Simulation summary

We ran PBE0-D3(BJ) on a saddle from the learned potential OrbMol-v2 on the gas-phase oxidative addition Ir(MeCp) + H2 → IrH2(MeCp) (remark: not checked against measurements; DFT didn't confirm this saddle; strong spin-orbit coupling is left out) and found that its transition-state electronic energy relative to the separated reactants (triplet path) is 4.1 kJ/mol.

When gas-phase abstraction from IrF6 by CH3 to form IrF5 and CH3F is calculated with r2SCAN-D4 on a saddle from the learned potential OrbMol-v2 (remark: not checked against measurements; DFT didn't confirm this saddle; strong spin-orbit coupling is left out), the transition-state electronic energy relative to the separated reactants (triplet path) is -43.8 kJ/mol.